Simulation summary

| crystal | system | functional | remark | result |
|---|---|---|---|---|
| initially bare MgO(100), with O replaced by 2 F at 8.5 per nm² | recoil ejection of MgF from the surface, kick along the outward normal to the group MgF as a whole with ligands that it shared with its neighbours, which has 3 Mg-F, 1 Mg-O and 1 F-Mg bonds to the surface and whose Mg is outermost, 1.41 nm² cell at 0 K | DFT (r2SCAN) | - | mean Bader charge of the F bonded to it (before the kick) -0.87 e; mean Bader charge of the Mg bonded to it (before the kick) 1.71 e; mean Bader charge of the O bonded to it (before the kick) -1.65 e |
| amorphous InGaZnO4 after 3.4 per nm² O-to-2 F replacements on the bare surface | recoil ejection of GaF from the surface, kick along the outward normal to the group GaF as a whole with ligands that it shared with its neighbours, which has 2 Ga-O, 2 Ga-F and 1 F-Zn bonds to the surface and whose Ga lies 1.52 Å below the highest atom, 1.16 nm² cell at 0 K | DFT (r2SCAN) | a learned potential made the glass | mean Bader charge of the F bonded to it (before the kick) -0.76 e; mean Bader charge of the O bonded to it (before the kick) -1.25 e; mean Bader charge of the Zn bonded to it (before the kick) 1.42 e |
| (-111) facet of monoclinic ZrO2, bare before replacement of O by 2 F at 0.8 nm⁻² | recoil ejection of ZrF from the surface, kick away from the surface along its normal, on ZrF as a whole incl. bridging ligands, 5 Zr-O, 1 Zr-F and 1 F-Zr anchoring bonds, Zr 1.15 Å below the topmost atom, 1.33 nm² cell, 0 K | DFT (r2SCAN) | - | mean Bader charge of the F bonded to it (before the kick) -0.78 e; mean Bader charge of the O bonded to it (before the kick) -1.31 e; mean Bader charge of the Zr bonded to it (before the kick) 2.67 e |